| compound | symmetry | system | theory | computed minimum direct band gap [eV] | experimental value |
|---|---|---|---|---|---|
| trihafnium tetranitride | I-43d | - | HSE06@PBE | 3.070 | Hf3N4 (cubic Th3P4 type, I-43d): band gap = 1.8 eV (nearly direct; spectroscopy combined with theory, soft X-ray spectroscopy) |
| KBiHf2O6 | Amm2 | +3% equibiaxial strain in (001) | HSE06@PBE | 5.044 | - |
| CdZnH2F2 | Cmmm | - | PBE+D2 | 1.336 | - |
| GaAlSb2 | Cm | - | LDA | 0.280 | - |